Ru4Pt3 (space group R-3m) / DFT-r2SCAN / V/N: 14 Å^3/atom
Lu2NiRhO6 (space group P21/c, monoclinic) / DFT-HSE06 / V/N: 11 Å^3/atom
Mg8ZnN6 (space group P63/mcm, hexagonal) / DFT-r2SCAN / V/N: 12 Å^3/atom
TlY(BO3)2 (space group R-3, rhombohedral) / DFT-HSE06 / V/N: 12 Å^3/atom